At the r²SCAN level, intermetallic CaGaSn [P6₃/mmc] shows a share of sunlight that a flat surface absorbs of 47 %, a plasmonic quality −ε1/ε2 at 532 nm of 0.00, a reflectance at 532 nm of 57 %, a transmittance of daylight through a film 10 nm thick of 14 % and a contrast of the reflectance between polarisations at 532 nm of 3 points.